Calculations on Cr on Rh's site at the 1/2⟨110⟩ edge dislocation in Rh (Fm-3m) (Burgers vector 1/2⟨110⟩, line along ⟨112⟩, glide plane (111), one defect per 9.3 Å of line) with PBEsol yield a distance between Cr and its closest neighboring atom at the core of 2.52 Å, a Löwdin charge on Cr at the dislocation core of 0.37 e, a distance of the lowest-energy site from the dislocation core centre of 3.9 Å and an excess Voronoi cell volume at its preferred segregation site in the solute-free core of -2.9 %.
With r²SCAN, we obtain for Cr on an interstitial site at the Shockley partial with a 30° angle between Burgers vector and dislocation line in cubic Si (Fd$\bar{3}$m, cubic) (Burgers vector 1/6⟨112⟩, line along ⟨110⟩, glide plane (111), core structure: glide set, with its core atoms paired along the line, one defect per 15.4 Å of line) a d$_{NN}$(Cr) at the dislocation core, q = +1 of 2.67 Å, a net atomic charge of Cr at the dislocation core from Löwdin population analysis, charge state +1 of 0.80 e, a Hirshfeld magnetic moment of Cr at the dislocation core in charge state +1 of 4.05 Bohr magnetons, a lowest-energy site to core center distance (q = +1) of 1.2 Å and a percentage excess in Voronoi volume, in the pristine core, at its preferred site in charge state +1 of 2.0 %.